[r²SCAN+rVV10] (101)-oriented alpha-cristobalite SiO₂ with 4.9 Q3 Si-OH surface sites per nm², band of the bend of OH bonded to Ge (one mode per cell) at the reacting site before the step Ge-O-H* + HfCl4 → Ge-O-HfCl3* + HCl (earlier: GeCl4 binds at O-H and loses Cl as HCl, then H2O replaces the grafted group's Cl with OH, releasing HCl (three times)), 1.6 nm² cell (remark: such values missed their lab check in r2SCAN+rVV10): harmonic wavenumber = 1275 cm-1
[r²SCAN+rVV10] hydroxylated m-HfO₂(-111) with 2.3 terminal and 2.3 bridging OH groups per nm², band of the bend of OH bonded to two Hf (the lower in wavenumber of 2 such; 3 modes per cell) at the reacting site before the step O-H* + TiCl4 → O-TiCl3* + HCl, 1.3 nm² cell (remark: such values missed their lab check in r2SCAN+rVV10): harmonic wavenumber (intensity-weighted mean) = 933 cm-1, harmonic wavenumber with D in place of H = 677 cm-1